Crystal; Space group; System; Method; Calculated min. direct gap [eV]
GeSiO4; Cmmm, #65; -; GW (G₀W₀@LDA); 5.475
Na4LiBr5 (sodium lithium bromide); I4/mmm, #139; +1% uniaxial strain along [001], other dimensions held; DFT (r2SCAN); 4.988